First-principles data

1. Zr3S2Se4 (C2/m, no. 12), 2D slab, 2 layers: HSE06+D3(BJ) theoretical band gap 1.24 eV
2. Fe6Co5Ni (P-3m1, no. 164): HSE06 theoretical band gap 0.00 eV